| Compound | Symmetry | Method | Bulk modulus [GPa] |
|---|---|---|---|
| TaCo<sub>5</sub> | Cmmm | GGA-PBEsol | 247 |